Computed values

rock-salt HfN by vdW-DF-cx -> average DOS within approximately ±0.2 eV of the Fermi level 0.304 states/eV per atom, mean magnitude of the group velocity on the Fermi surface 10.91 10⁵ m/s
Al₂Ca₂Zn₅ (No. 123) by r²SCAN (remark: doubtful) -> average DOS within approximately ±0.2 eV of the Fermi level 0.392 states/eV per atom
CuSb₂Sn₆ (No. 189), on the lattice of CuIn6Sb2 by LDA (remark: doubtful) -> average DOS within approximately ±0.2 eV of the Fermi level 0.429 states/eV per atom
BaTaO3 (Pm-3m), on the lattice of BaPuO3 by GGA-PBEsol -> average DOS within approximately ±0.2 eV of the Fermi level 0.308 states/eV per atom
InSSn (No. 166) by rev-vdW-DF2 -> average DOS within approximately ±0.2 eV of the Fermi level 0.170 states/eV per atom
C₅TaZr₄ (No. 87) by GGA-PBEsol -> average DOS within approximately ±0.2 eV of the Fermi level 0.207 states/eV per atom
Pd₇Pt (No. 65), +3% uniaxial strain along [001] by v2-sregTM -> average DOS within approximately ±0.2 eV of the Fermi level 2.062 states/eV per atom
Nb5In3 (Cmmm) by r²SCAN -> average DOS within approximately ±0.2 eV of the Fermi level 0.589 states/eV per atom, Voigt–Reuss–Hill shear modulus 60.84 GPa, Young's modulus (Voigt–Reuss–Hill average) 160.3 GPa, Poisson's ratio (Hill) 0.318, polycrystalline longitudinal elastic wave velocity vl 5.090 km s⁻¹, polycrystalline transverse sound velocity 2.631 km s⁻¹
Au₂CuSn (No. 225) by r²SCAN -> average DOS within approximately ±0.2 eV of the Fermi level 0.256 states/eV per atom, mean magnitude of the group velocity on the Fermi surface 9.739 10⁵ m/s
Ag₂Fe₆PdPt (No. 99), on the lattice of Fe6PtPdNi2 by GGA-PBEsol -> average DOS within approximately ±0.2 eV of the Fermi level 0.910 states/eV per atom, highest spin moment of any atom 2.787 μB
HfPSbZr (No. 187), on the lattice of HfZrAsP by GGA-PBEsol -> average DOS within approximately ±0.2 eV of the Fermi level 0.205 states/eV per atom, Voigt–Reuss–Hill shear modulus 91.17 GPa, Young's modulus (Voigt–Reuss–Hill average) 234.7 GPa, elastic tensor component C11 250.4 GPa, elastic tensor component C12 130.5 GPa, elastic tensor component C13 154.8 GPa
Br (No. 71) by rev-vdW-DF2 -> average DOS within approximately ±0.2 eV of the Fermi level 0.685 states/eV per atom, mean magnitude of the group velocity on the Fermi surface 6.856 10⁵ m/s, total energy with respect to the Cmce structure 80.67 meV atom⁻¹
C₅Nb₄Si (No. 160) by MS1 -> average DOS within approximately ±0.2 eV of the Fermi level 0.655 states/eV per atom
ordered InP₀.₂Sb₀.₈ (No. 160) by r²SCAN -> average DOS within approximately ±0.2 eV of the Fermi level 0.038 states/eV per atom
AlAuHfPd (No. 216) by HISS -> average DOS within approximately ±0.2 eV of the Fermi level 0.309 states/eV per atom, mean magnitude of the group velocity on the Fermi surface 7.713 10⁵ m/s, Voigt–Reuss–Hill shear modulus 21.13 GPa, Young's modulus (Voigt–Reuss–Hill average) 60.80 GPa, elastic tensor component C11 183.0 GPa, elastic tensor component C12 156.0 GPa
CoCr₂ (No. 227) by WC -> average DOS within approximately ±0.2 eV of the Fermi level 1.060 states/eV per atom
Hf5RhIr4 (P4/mmm), on the lattice of Hf5RhCo4 by r2SCAN-L -> average DOS within approximately ±0.2 eV of the Fermi level 0.998 states/eV per atom
LaCoPtSi2 (P4/nmm), spins alternating (100) planes by HSE06 -> average DOS within approximately ±0.2 eV of the Fermi level 0.364 states/eV per atom, highest spin moment of any atom 1.667 μB
FeNi6Ge (P4/mmm), +0.8% uniaxial strain along [001] by GGA-PBEsol -> average DOS within approximately ±0.2 eV of the Fermi level 0.753 states/eV per atom, DOS spin polarization near EF -39.84 %, highest spin moment of any atom 2.878 μB, magnetocrystalline anisotropy per atom (positive favours an easy axis over an easy plane) 0.011 meV atom⁻¹, Ku 0.156 MJ/m³, orbital moment of the most magnetic element 0.051 μB
BCIn₂Ni₂Rh₄ (No. 139) by GGA-PBEsol -> average DOS within approximately ±0.2 eV of the Fermi level 0.465 states/eV per atom
Ba₂BiCu₄Sn₃ (No. 115), +2% biaxial strain in the (100) plane by HISS (remark: doubtful) -> average DOS within approximately ±0.2 eV of the Fermi level 0.437 states/eV per atom
CoFeNi₅ (No. 44), on the lattice of FeNi5Pt by r²SCAN -> average DOS within approximately ±0.2 eV of the Fermi level 1.061 states/eV per atom, DOS spin polarization near EF -72.15 %, highest spin moment of any atom 3.020 μB
CuPt (No. 51) by TM -> average DOS within approximately ±0.2 eV of the Fermi level 0.800 states/eV per atom
CuNi₂Se₆ (No. 12) by rVV10 -> average DOS within approximately ±0.2 eV of the Fermi level 0.520 states/eV per atom